Task: estimate the HSE12s result for the (10-10) surface plane of CoWGe [P-62m, #189] (10.4 Å thick) (remark: doubtful: the cells may differ in a second way, such as a distortion that only some of them made, so their differences needn't come from the stated change).
Answer: electron work function 4.31 eV

Q: What does optB88-vdW give for the (0 0 1) surface plane of BiYBa [I4/mmm, #139] (9.1 Å thick)?
A: The electron work function is 0.58 eV.

Task: estimate the DFT (r2SCAN) result for the (1 1 0) surface plane of PdRuAs [F-43m, #216] (12.1 Å thick).
Answer: electron work function 4.71 eV

Q: What does N12 give for a (010) film of RbCo3O6 (about 13 Å thick (on the ordered crystal's own axes), with Ir for the outermost Co)?
A: The electron work function is 4.53 eV.